crystal & symmetry & case & method & E_surf [J/m²] \\
\hline
CuPS & Pbcn & (001) surface & DFT-r2SCAN & 0.50 \\
Sc5Te4 & I4/m & (310)-oriented surface & DFT-r2SCAN & 0.48 \\